{"formula": "Ca7ScAs2", "sg": "R-3m", "xc": "r²SCAN", "mass per unit volume [g/cm^3]": 2.15, "formation energy ΔEcp relative to the most competing phases [meV per atom]": 104, "cohesive energy Ec [eV/atom]": 3.04, "density of states at the Fermi level [per eV per atom]": 0.35}
{"formula": "GaO (gallium monoxide)", "sg": "Pbca", "xc": "HSE", "theoretical direct gap Eg^dir [eV]": 3.11}
{"formula": "Li4Ca(O2)3", "sg": "P-6c2", "xc": "r²SCAN+rVV10", "cell volume per atom [Å³/atom]": 10.4}
{"formula": "CaMnGe", "sg": "P4/nmm", "xc": "Boltzmann equation in r²SCAN", "off-diagonal fraction κOD/κL at 300 K (BTE, r2SCAN) [%]": 1.43, "mean relative phonon linewidth at 300 K (BTE, r2SCAN) [%]": 0.58}
{"formula": "RuGaAl", "sg": "Fdd2", "case": "(010) surface", "xc": "r²SCAN", "electron work function [eV]": 4.49}
{"formula": "KMgH3 (potassium magnesium hydride)", "sg": "Cmcm", "xc": "HSE", "theoretical band gap Eg [eV]": 4.02}
{"formula": "AlAuSnTe4", "sg": "I-4", "case": "temperature: 600, bands: hse06, carriers: holes, doping: 19", "xc": "phonons at Γ and the response to a field (r²SCAN)", "ε_static as supplied to AMSET": 14.1, "effective polar-optical-phonon (POP) energy [meV]": 15}
{"formula": "gadolinium orthoferrite (GdFeO3)", "xc": "r²SCAN+U", "frequency of the softest optical mode at the Brillouin-zone center [1/cm]": 83}
{"formula": "F3H4NZn (100)", "sg": "P-4m2", "xc": "r²SCAN+rVV10", "E_surf [J/m²]": 0.57}
{"formula": "F4LuRb", "sg": "Pmma", "xc": "r²SCAN", "net spin moment [μB/atom]": 0.00}
{"formula": "SbSc2Se", "sg": "R-3m", "xc": "r²SCAN", "rigidity modulus [GPa]": 47, "E-modulus [GPa]": 118}
{"formula": "Ta2NbNi2RuB4", "sg": "Pmm2", "case": "(010) surface, no spin", "xc": "GGA-PBEsol", "E_surf [J/m²]": 3.21}
{"formula": "O9Pb2Pd3", "sg": "I23", "xc": "Meep, on r²SCAN", "365 nm extinction ratio as a wire-grid polarizer [dB]": 22.7, "wire-grid transmission for the passed polarisation at 365 nm [%]": 68}
{"formula": "Au5Sn6", "sg": "C2/m", "xc": "r²SCAN", "bulk modulus [GPa]": 58}
{"formula": "CuGaTe4Zn2", "sg": "I-4", "xc": "r²SCAN", "net spin moment [μB/atom]": 0.00}
{"formula": "BeS (beryllium sulfide)", "sg": "Cmc21", "xc": "HSE", "cell volume per atom [Å³/atom]": 15.1}
{"formula": "NaMgAlAs2", "sg": "P3m1", "case": "temperature: 300", "xc": "Boltzmann equation in PET-MAD, on a structure that the potential relaxed and DFT didn't", "relative coherence contribution to the lattice thermal conductivity at 300 K (BTE, machine-learned potential) [%]": 2.21, "four-phonon scattering rate normalized to the total rate for heat-carrying phonons at 300 K (BTE with MLP force constants) [%]": 12.1, "thermal-conductivity-weighted median phonon mean free path at 300 K from the BTE with a machine-learning interatomic potential [nm]": 18.7, "lattice thermal conductivity κa at 300 K (Boltzmann transport, ML potential) [W m-1 K-1]": 5.09, "MLIP-BTE κl ∥ b at 300 K [W m-1 K-1]": 5.09, "c-axis lattice thermal conductivity at 300 K from the Boltzmann transport equation with a machine-learned potential [W m-1 K-1]": 1.09}
{"formula": "MgPo (magnesium polonide)", "sg": "F-43m", "xc": "r²SCAN", "cell volume per atom [Å³/atom]": 36.9}
{"formula": "BeSe2Zn", "sg": "R3m", "xc": "r²SCAN+rVV10", "net spin moment [μB/atom]": 0.00}
{"formula": "GeLiNO2Zn", "sg": "C222", "case": "temperature: 300", "xc": "Boltzmann equation in PET-MAD, on a structure that the potential relaxed and DFT didn't", "relative coherence contribution to the lattice thermal conductivity at 300 K (BTE, machine-learned potential) [%]": 0.77, "four-phonon scattering rate normalized to the total rate for heat-carrying phonons at 300 K (BTE with MLP force constants) [%]": 3.4, "thermal-conductivity-weighted median phonon mean free path at 300 K from the BTE with a machine-learning interatomic potential [nm]": 106.3, "lattice thermal conductivity κa at 300 K (Boltzmann transport, ML potential) [W m-1 K-1]": 32.38, "MLIP-BTE κl ∥ b at 300 K [W m-1 K-1]": 10.85, "c-axis lattice thermal conductivity at 300 K from the Boltzmann transport equation with a machine-learned potential [W m-1 K-1]": 30.90}
{"formula": "CuGeSi3As3", "sg": "R3m", "xc": "r²SCAN", "rigidity modulus [GPa]": 48, "E-modulus [GPa]": 121}
{"formula": "L-SbOF", "sg": "Pnma", "case": "(301) surface", "xc": "r²SCAN", "E_surf [J/m²]": 0.12}
{"formula": "GaInMg2N4Sr", "sg": "P42/m", "xc": "Meep, on r²SCAN with the gap of HSE06", "193 nm extinction ratio as a wire-grid polarizer [dB]": 39.3, "wire-grid transmission for the passed polarisation at 193 nm [%]": 28}
{"formula": "LaCu2Ga8", "sg": "I4/mmm", "case": "(114) surface", "xc": "r²SCAN", "electron work function [eV]": 4.19}
{"formula": "Ag3S4Ta", "sg": "Pmn21", "xc": "r²SCAN+rVV10", "band strength A of the most intense infrared absorption [km/mol per formula unit]": 679, "ΣI_IR/V (all modes) [km/mol per Å³]": 10.72, "fraction of the total IR intensity in the strongest line [%]": 35, "highest Γ-point phonon frequency without LO–TO splitting [1/cm]": 432}
{"formula": "CsGe2Si2Te4Ti4", "sg": "Cmmm", "xc": "r²SCAN", "rigidity modulus [GPa]": 28, "E-modulus [GPa]": 68}
{"formula": "H3NiSr", "sg": "P63/mmc", "xc": "r²SCAN, for the best-conducting or the mean polarisation", "first plasmon energy Ep (best-conducting or mean polarisation) [eV]": 1.73}
{"formula": "KRuTa2Te3", "sg": "P21/m", "xc": "vdW-DF3-opt2", "mass per unit volume [g/cm^3]": 7.95, "formation energy ΔEcp relative to the most competing phases [meV per atom]": 5, "density of states at the Fermi level [per eV per atom]": 0.31}
{"formula": "Os2Si2Tm", "sg": "I4/mmm", "xc": "r²SCAN", "mass per unit volume [g/cm^3]": 12.28, "formation energy ΔEcp relative to the most competing phases [meV per atom]": -103, "density of states at the Fermi level [per eV per atom]": 0.54}
{"formula": "Bi3K8O24Ta5", "sg": "C2/m", "xc": "G0W0 from r²SCAN, with spin-orbit coupling where it matters, at 300 K", "DOS mass of electrons mde from G0W0 quasiparticle bands [m_0]": 0.58}
{"formula": "PbTa2O6", "sg": "Pnma", "case": "element: Pb", "xc": "r²SCAN, harmonic", "one-dimensional root-mean-square displacement of lead at 298 K from r2SCAN [Å]": 0.110}
{"formula": "BC2F13OS (1-21)", "sg": "P1", "xc": "r²SCAN+D4", "remark": "perhaps lowered by a distortion", "E_surf [J/m²]": 0.07}